Simulation summary

Calculations on SnCs2I2Br4 [I4/mmm] with DD-r2SCANH with spin-orbit coupling yield an offset of the lowest direct gap above the band gap computed with DD-r²SCANH of 0.00 eV.
Calculations on CsCrO3F [Cc] with DD-r2SCANH with spin-orbit coupling yield an offset of the lowest direct gap above the band gap computed with DD-r²SCANH of 0.00 eV.
Calculations on LiNaCO3 [P1] with DD-r2SCANH yield an offset of the lowest direct gap above the band gap computed with DD-r²SCANH of 0.00 eV.
Calculations on YLuN2 [R-3m] with DD-r2SCANH with spin-orbit coupling yield an offset of the lowest direct gap above the band gap computed with DD-r²SCANH of 0.51 eV.
With DD-r2SCANH with spin-orbit coupling, we obtain for alpha-GaO(OH) [Pnma] an offset of the lowest direct gap above the band gap computed with DD-r²SCANH of 0.00 eV.
With DD-r2SCANH with spin-orbit coupling, we obtain for Al2BaS4 [Cccm] an offset of the lowest direct gap above the band gap computed with DD-r²SCANH of 0.00 eV.
With DD-r2SCANH with spin-orbit coupling, we obtain for AgBiS2 [P-3m1] an offset of the lowest direct gap above the band gap computed with DD-r²SCANH of 0.50 eV.
Calculations on rocksalt-derived NbMg2N3 [C2/m] with DD-r2SCANH with spin-orbit coupling yield an offset of the lowest direct gap above the band gap computed with DD-r²SCANH of 0.41 eV.